With vdW-DF-cx, we obtain for TlLiGe (F-43m) a compression modulus of 39 GPa.

Calculations on Cu2ScY (Fm-3m) with PBEsol yield a compression modulus of 86 GPa.